DFT results

compound; symmetry; theory; ⟨dNN⟩ (Nb site, 10-fold coordination) [Å]
MoNb₃Si₈; P2/m, monoclinic; PBE; 2.693
GeNbSi₃Ti; C2, monoclinic; PBE; 2.733